| formula | space group | case | functional | remark | result |
|---|---|---|---|---|---|
| Mo4S3Se2Te3 | Pm | +1% biaxial strain in the (001) plane | PBE+D3(BJ) | - | hole mass (harmonic mean over directions) 1.158 m_e; energy relative to the unstrained cell 2.283 meV/atom; mean in-plane stress, positive in tension 1.933 GPa |
| BaPbHf2O6 | P4/mmm | -2.4% biaxial strain in the (001) plane, other dimensions held | DFT-PBEsol | - | hole mass (harmonic mean over directions) 0.503 m_e; energy relative to the unstrained cell 25.24 meV/atom; mean in-plane stress, positive in tension -12.40 GPa |
| YNbO4 | P-4m2 | - | mBJ | - | hole mass (harmonic mean over directions) 1.545 m_e |
| cubic KNbO3 | - | on the lattice of RbNbO3 | vdW-DF-C09 | doubtful | hole mass (harmonic mean over directions) 1.458 m_e |
| MnO2 | P42nm | +0.5% uniaxial strain along [110] | DFT-PBE | doubtful | hole mass (harmonic mean over directions) 2.131 m_e |
| BeHgZn2Te4 | I-42m | - | DFT-PBE | - | hole mass (harmonic mean over directions) 0.177 m_e |
| HfSn3Se6S2 | - | sheet | optB86b-vdW | doubtful: the gap is so narrow that the bands may be inverted | hole mass (harmonic mean over directions) 0.448 m_e |
| InAlB2N4 | Pm | +3% biaxial strain in the (010) plane, other dimensions held | DFT-r2SCAN | doubtful | hole mass (harmonic mean over directions) 0.478 m_e |
| Li2TaNbO6 | R3 | +1.5% biaxial strain in the (0001) plane | DFT-PBE | - | hole mass (harmonic mean over directions) 1.880 m_e; energy relative to the unstrained cell 4.457 meV/atom; mean in-plane stress, positive in tension 4.447 GPa |
| CdZnSe2 | P3m1 | +0.5% uniaxial strain along [0001] | DFT-PBEsol | - | hole mass (harmonic mean over directions) 0.187 m_e; energy relative to the unstrained cell 0.148 meV/atom; uniaxial stress, positive in tension 0.468 GPa |
| Zr3Ge3N8 | C2 | +1% biaxial strain in the (100) plane | DFT (LDA) | - | hole mass (harmonic mean over directions) 1.007 m_e |
| LaZrNO2 | Pmma | at 10 GPa | DFT-r2SCAN | doubtful | hole mass (harmonic mean over directions) 0.648 m_e |
| MgZn2O3 | P3m1 | at 12 GPa | rev-vdW-DF2 | doubtful | hole mass (harmonic mean over directions) 0.662 m_e |
| Ga3AlP4 | Cm | - | DFT-r2SCAN | - | hole mass (harmonic mean over directions) 0.258 m_e |
| GaB3N3P | P3m1 | on the lattice of AlB3N3P | PBE+D3(BJ) | - | hole mass (harmonic mean over directions) 0.567 m_e |
| Sc2InAl3N6 | Cm | -3% biaxial strain in the (001) plane | DFT-PBEsol | - | hole mass (harmonic mean over directions) 0.737 m_e; energy relative to the unstrained cell 26.78 meV/atom; mean in-plane stress, positive in tension -13.98 GPa |